First-principles data

1. amorphous Ga-Zn-O with Ga:Zn = 1:2, O atom (bonded to 1 Ga and 3 Zn; 3.04 Å from the defect) at interstitial H (charge +1; as a hydroxyl; nearest metals Ga at 2.4 Å, Zn at 2.5 Å, Zn at 2.6 Å, Zn at 2.8 Å and Ga at 2.9 Å): HSE06 on r²SCAN geometries (remark: such values missed their lab check; a learned potential made the glass; includes a lasting rearrangement of the glass; the sign means little, as η is near 1) ¹⁷O quadrupole coupling constant (C_Q) -2.40 MHz
2. InAlP₂ in space group P-4m2 doped to 3.4×10²⁰ cm⁻³ with S on the P sublattice (1.56% of sites), ordered alloy, periodically repeated neutral dopants, lattice constants fixed at the undoped r2SCAN values, no SOC: LAK on r²SCAN geometries (remark: the same calculation in HSE06 missed its lab check) calculated E_g(doped) − E_g(undoped), taken between host-like band edges -0.017 eV
3. monoclinic HfO2 (space group P21/c), La on Hf's site next to Zr on Hf's site, charge 0, spin 1/2, about C1 symmetry, nucleus: O with 1 O at 2.09 Å and 4 Hf at 2.19 to 2.46 Å, 2.09 Å from the atom with the most spin: r²SCAN on HSE06 geometries (remark: in a test radical the isotropic part was over 25% off the all-electron value) Fermi contact hyperfine coupling a_iso of ¹⁷O -93.8 MHz, anisotropic ¹⁷O hyperfine coupling constant b (A∥ = a + 2b) -69.1 MHz
4. gas-phase ligand exchange AlH(CH3CH(CH3)O)(CH3) + BH3 → AlH2(CH3CH(CH3)O) + BH2CH3: ωB97M-V//ωB97X-D3(BJ) (remark: not checked against measurements) ΔH_r(T = 298 K) -8.7 kJ/mol, Gibbs free energy of reaction at 100 °C and 1 bar -16.1 kJ/mol, Gibbs free energy of reaction at 200 °C and 1 bar -18.8 kJ/mol, Gibbs free energy of reaction at 300 °C and 1 bar -21.6 kJ/mol, Gibbs free energy of reaction at 400 °C and 1 bar -24.5 kJ/mol
5. restructured variant of non-crystalline Si₃N₄ carrying both NH and F, one impact of a neutral 5 eV H atom, impinging along the normal, aimed 0.1 Å from the highest Si, with the line 0.69 Å from an F atom 0.6 Å over the top and 0.10 Å from an Si atom 0.8 Å under the top, surface at 0 K, depths below the host's highest atom (above it negative): r²SCAN molecular dynamics (remark: one trajectory, not a mean; a learned potential made the glass) distance between the projectile and the closest atom at time 0.3 fs 2.86 Å, distance between the projectile and the closest atom at time 2.3 fs 2.25 Å, distance between the projectile and the closest atom at time 4.4 fs 1.67 Å, distance between the projectile and the closest atom at time 6.6 fs 1.16 Å, distance between the projectile and the closest atom at time 9.5 fs 1.06 Å, distance between the projectile and the closest atom at time 12.3 fs 1.61 Å
6. sinoite (Si₂N₂O), B–F complex (BSi–FO), charge -1, spin 1/2, about C1 symmetry, nucleus: Si with 1 O at 1.63 Å and 3 N at 1.69 to 1.75 Å, 3.26 Å from the atom with the most spin: HSE06 hybrid DFT (remark: this charge is never the stable one; the isotropic part lacks core polarization) isotropic hyperfine constant a(²⁹Si) -58.3 MHz, axial component b of the ²⁹Si hyperfine tensor (A∥ = a + 2b) -3.83 MHz
7. amorphous InGaZnO₄ generated with a cooling rate of 270 K/ps, In atom (neighbours O at 2.07, 2.08, 2.10, 2.20 and 2.26 Å; nearest metal Zn at 2.91 Å; 4.96 Å from the defect) at an O vacancy holding one H (charge 0; as H on metal; the missing O was bonded to 1 In and 3 Zn; nearest metals Zn at 1.9 Å, Zn at 2.1 Å, Zn at 2.3 Å, In at 2.5 Å and Ga at 3.7 Å): LAK on r²SCAN geometries (remark: not checked against measurements; a learned potential made the glass; the structure isn't a minimum in HSE06; the isotropic part lacks core polarization; this form is never the stable one in HSE06) ¹¹⁵In isotropic hyperfine coupling constant 88.0 MHz, smallest-magnitude principal value of the ¹¹⁵In hyperfine tensor 81.0 MHz, ¹¹⁵In A-tensor principal value (middle by absolute value) 82.0 MHz, ¹¹⁵In hyperfine interaction along the principal axis of strongest coupling 102 MHz
8. baddeleyite (ZrO₂), Ti–F complex (Ti(Zr)–Fᵢ), charge -2, spin 1/2, about C1 symmetry, nucleus: O with 3 Zr at 2.13 to 2.20 Å and 1 Ti at 2.30 Å, 2.3 Å from the atom with the most spin: DD-PBE0 on HSE06 geometries Fermi contact hyperfine coupling a_iso of ¹⁷O -1.91 MHz, anisotropic ¹⁷O hyperfine coupling constant b (A∥ = a + 2b) -1.57 MHz, nuclear quadrupole coupling constant of ¹⁷O 0.65 MHz, Voronoi spin population of the atom 0.011 electrons